compound & symmetry & method & result \\
\hline
ordered SrAgAs0.5P0.5 & P-6m2 & r2SCAN & Vzz at the Sr nucleus -0.32 ×10²¹ V/m²; ηQ(Sr) 0.00; abs(CQ) for Sr 2.37 MHz; highest-frequency Sr NQR line 0.395 MHz; Vzz at the As nucleus -7.36 ×10²¹ V/m²; ηQ(As) 0.00 \\
Tl4MoF7 & C2/m & r2SCAN+U & Vzz at the Mo nucleus 6.94 ×10²¹ V/m²; ηQ(Mo) 0.80; abs(CQ) for Mo 3.69 MHz; highest-frequency Mo NQR line 1.01 MHz \\